RPBE predicts that a (0 1 0) slab of Sr3Hg2Tl intermetallic (space group Cmmm) (remark: on (010), N nearest to Sr, H to Hg) has an energy of NH3's fragments side by side in RPBE of -0.52 eV.